Q: What does r²SCAN+rVV10 give for the reaction O-H* + HfCp(NMe2)3 → O-Hf(C5H5)(NMe2)2* + HNMe2 (HfCp(NMe2)3 = (cyclopentadienyl)tris(dimethylamido)hafnium) at a full inhibitor layer of acetylacetone (enol) (bound by Hacac + OH* → C5H7O2* + H2O; 3.3 per nm²) on amorphous HfO2 with 6.7 OH/nm² (supercell area of 1.19 nm²) (remark: a surface atom is drawn up, over an unknown barrier; an unconfirmed saddle; one patch of a glass that a learned potential made)?
A: The length of the reacting H–N bond in the transition-state structure is 1.85 Å, the length of the reacting Hf–O bond in the transition-state structure is 2.75 Å, the length of the reacting O–H bond in the transition-state structure is 0.98 Å and the length of the reacting Hf–N bond in the transition-state structure is 2.15 Å.